{"formula": "Cr7MnO12", "sg": "R-3, rhombohedral", "xc": "PBE+U", "cell length a [Å]": 10.34, "lattice constant c [Å]": 6.561}